At the r2SCAN+rVV10 on rev-vdW-DF2 geometries level, an ordered monolayer of the sulfonic acid C10H5F17O3S (R-SO3H → RSO3* + H*, R = 1H,1H,2H,2H-perfluorodecyl, H* on a surface anion) on adsorbate-free α-Al2O3(0001) (molecules packed at 2.56 per nm², 1 to a cell) (remark: this kind of calculation missed its lab check; such changes were mostly too negative) shows a work function change upon coating (vacuum level shift, no band bending) of 0.28 eV.
According to transition-state theory on r2SCAN+rVV10, the reaction MoCl5 → MoCl4* + Cl* at a full inhibitor layer of 3-hexyne (bound by hexyne → C6H9* + ½ H2; 3.4 per nm²) on W(110) (clean surface) (A = 1.48 nm², P = 10 Pa) (remark: not checked against measurements; each molecule is taken to wait as the bound ion; from a constrained structure, not a true saddle; the adsorbed precursor is ionized, so this holds only at about one per cell; the inhibitors move aside, over an unknown barrier; the product can fall back, so it assumes a further step that takes 1 s; the top may be a constrained point on the way into the layer; with estimated vibrations) has a log₁₀ of the net reaction rate per surface site (s⁻¹) at 250 °C, side reactions ignored of -12.8, a log₁₀ of the net reaction rate per surface site (s⁻¹) at 400 °C, side reactions ignored of -12.3 and a log₁₀ of the net reaction rate per surface site (s⁻¹) at 550 °C, side reactions ignored of -12.6.